First-principles data

optB88-vdW//rev-vdW-DF2 run on reaction Ru(cod)(CO)3* + O* → Ru(cod)(CO)2* + CO2* on Ru(0001), cod: 1,5-cyclooctadiene (remark: the same calculation in rev-vdW-DF2 missed its lab check; a ligand is bound by another atom than usual; only an estimate, as no saddle converged) finished: reaction barrier referenced to the separately adsorbed reactants = 1.86 eV
RPBE//rev-vdW-DF2 run on reaction MoO2(acac)2* + H* → MoO2(acac)* + Hacac* on Mo(110) precovered with 9.1 H per nm², 1.75 nm² cell, Hacac: acetylacetone (enol), acac: acetylacetonate (remark: the barrier may be too high, as the path starts above the reactants' lowest state; the barrier may be too low, as DFT didn't follow the whole path; a lower path may have been missed; DFT didn't follow the whole path) finished: reaction barrier referenced to the separately adsorbed reactants = 2.41 eV